DFT results

At the DFT-HSE06 level, monoclinic In6P4SbAs in Cm (+3% (010) biaxial strain, out-of-plane dimension fixed) shows a strain energy Es of 22.51 meV/atom and an average in-plane stress (tensile positive) of 3.850 GPa.
According to PET-OMat-S (machine-learned potential), tetragonal EuC2 (europium dicarbide) in I4/mmm ((001) plane strained biaxially by +1%) has a strain energy Es of 1.534 meV/atom and an average in-plane stress (tensile positive) of 1.458 GPa.
At the DFT-r2SCAN level, monoclinic tungsten trioxide in P21/c (uniaxial strain ε = +3% along [010]) (remark: doubtful: the cells may differ in a second way, such as a distortion that only some of them made, so their differences needn't come from the stated change) shows a strain energy Es of -1.277 meV/atom and a uniaxial stress (+ tensile, − compressive) of 0.695 GPa.
According to MS1, zinc-blende magnesium selenide in F-43m ((110) plane strained biaxially by -0.75%) has a strain energy Es of 0.821 meV/atom and an average in-plane stress (tensile positive) of -0.633 GPa.
According to r2SCAN+D3(BJ), monoclinic Li2TeIBr5 in Cm (uniaxial strain ε = -2% along [100]) has a strain energy Es of 1.331 meV/atom and a uniaxial stress (+ tensile, − compressive) of -0.744 GPa.
At the DFT-PBEsol level, orthorhombic zirconium molybdate (uniaxial strain ε = +2% along [001]) shows a strain energy Es of 1.896 meV/atom and a uniaxial stress (+ tensile, − compressive) of 1.644 GPa.
At the vdW-DF3-opt1 level, monoclinic Y2H2SeS3 in Pm (uniaxial strain ε = +0.75% along [010]) shows a strain energy Es of 0.250 meV/atom and a uniaxial stress (+ tensile, − compressive) of 0.551 GPa.
According to DFT-PBEsol, orthorhombic Pb2CdS3 in Immm ((001) plane strained biaxially by +1.6%) has a strain energy Es of 4.176 meV/atom and an average in-plane stress (tensile positive) of 1.737 GPa.